Crystal; Symmetry; Case; Theory; Remark; Result
w-aluminium nitride; -; aluminum–nitrogen divacancy (V_{Al}–V_{N}), charge -1, spin 1/2, about Cs symmetry, nucleus: N with 4 Al at 1.84 to 1.93 Å, 3.13 Å from the atom with the most spin, mean of 2 alike; PBEsol on HSE06 geometries; -; "¹⁴N isotropic hyperfine coupling constant 5.60 MHz; ¹⁴N anisotropic hyperfine constant b (A∥ = a + 2b) 1.51 MHz; ¹⁴N NQCC 0.44 MHz; ∫(ρ↑ − ρ↓) dV over the atom's Voronoi cell 0.031 electrons"
beta-trisilicon tetranitride; No. 176; carbon–vacancy complex (C_{N}–V_{N}), charge -1, spin 1/2, on the N site with 3 Si at a mean 1.73 Å and the N site with 3 Si at a mean 1.74 Å, about Cs symmetry, nucleus: N with 3 Si at 1.72 to 1.77 Å, 1.77 Å from the atom with the most spin; PBEsol on HSE06 geometries; -; "¹⁴N isotropic hyperfine coupling constant 30.6 MHz; ¹⁴N anisotropic hyperfine constant b (A∥ = a + 2b) 3.62 MHz; ¹⁴N NQCC -2.11 MHz; ∫(ρ↑ − ρ↓) dV over the atom's Voronoi cell 0.080 electrons"
wurtzite gallium mononitride; No. 186; cobalt in an interstitial position (Coᵢ), charge +1, spin 1, about C3v symmetry, nucleus: N with 4 Ga at 1.94 to 2.06 Å and 1 Co at 2.13 Å, 2.13 Å from the atom with the most spin, mean of 3 alike; DD-PBE0 on HSE06 geometries; -; "¹⁴N isotropic hyperfine coupling constant 6.18 MHz; ¹⁴N anisotropic hyperfine constant b (A∥ = a + 2b) 0.91 MHz; ¹⁴N NQCC 0.62 MHz; ∫(ρ↑ − ρ↓) dV over the atom's Voronoi cell 0.014 electrons"
sinoite (disilicon dinitride oxide); -; carbon–carbon complex (C_{N}–C_{N}), charge +1, spin 1/2, about C1 symmetry, nucleus: N with 3 Si at 1.70 to 1.73 Å, 2.91 Å from the atom with the most spin; hybrid DFT (HSE06); this charge is never the stable one; "¹⁴N isotropic hyperfine coupling constant 0.66 MHz; ¹⁴N anisotropic hyperfine constant b (A∥ = a + 2b) 1.20 MHz; ¹⁴N NQCC -1.99 MHz; asymmetry of the EFG tensor 0.12; ∫(ρ↑ − ρ↓) dV over the atom's Voronoi cell 0.021 electrons; l = 0 projected spin population in the atom's PAW sphere 0.001 electrons"
h-boron nitride; No. 194; vacancy on the nitrogen sublattice (V_{N}), at the measured lattice, charge 0, spin 1/2, about Cs symmetry, nucleus: N with 3 B at 1.44 to 1.48 Å, 2.81 Å from the atom with the most spin, mean of 2 alike; hybrid DFT (HSE06); -; "¹⁴N isotropic hyperfine coupling constant -1.95 MHz; ¹⁴N anisotropic hyperfine constant b (A∥ = a + 2b) 0.26 MHz; ¹⁴N NQCC 0.88 MHz; asymmetry of the EFG tensor 0.27; ∫(ρ↑ − ρ↓) dV over the atom's Voronoi cell 0.004 electrons; l = 0 projected spin population in the atom's PAW sphere -0.001 electrons"